First-principles data

Task: estimate the PBEsol at r²SCAN's lattice result for a nitrogen substitutional on oxygen complexed with an oxygen vacancy in cubic yttria [Ia-3, No. 206] (charge 0, C1 symmetry).
Answer: mean distance from N to 4 Y neighbours (for the defect's N) 2.248 Å